3C-SiC (F-43m), Mg on C's site, neutral, Mg relaxed off the site, like an interstitial beside a vacancy, 1e20 defects/cm³ | r²SCAN + T-matrix and Boltzmann transport (remark: this method missed its lab check; may not be converged in the phonon mesh) | lattice thermal conductivity at 300 K (free paths limited by boundaries to 20 nm): 23.9 W/(m K) | lattice thermal conductivity at 300 K (free paths limited by boundaries to 100 nm): 44.2 W/(m K) | lattice thermal conductivity at 300 K (free paths limited by boundaries to 1000 nm): 71.7 W/(m K)